First-principles data

The band of the rock of CH3 bonded to N (mixed with the antisymmetric deformation of CH3 bonded to N; the highest in wavenumber of 4 such; one mode per cell) at the reacting site after the step SiMe2(NMe2)2 → SiMe2(NMe2)* + NMe2* on bare α-Al₂O₃(0001) slab (1.4 nm² per periodic cell) was studied in GGA-PBEsol (remark: not checked against measurements; other bonds also changed, which the equation doesn't show; the product may have lower forms), where its out-of-plane IR intensity per cell equals 13 km/mol.